According to r²SCAN, YHfNO2 [Pmma] has a crystallographic density Dx of 7.723 g/cm^3, an avg. NN distance rNN of 2.086 Å, a lattice constant a of 5.903 Å, a unit-cell edge length b of 3.858 Å, a c-axis length of 5.918 Å and a first-shell ⟨d⟩ at the Y site of 2.223 Å.